## β-germanium nitride
r2SCAN results
me*: 0.26 m_e